Simulation summary

* yttrium tungsten nitride YWN₃ [Pmc2₁]: r2SCAN+SOC r²SCAN bandgap including SOC 1.70 eV
* β-tridymite SiO2 [P63/mmc]: r2SCAN+SOC r²SCAN bandgap including SOC 6.05 eV [expt.: SiO2 (phase not stated): band gap 9.0 eV (indirect)]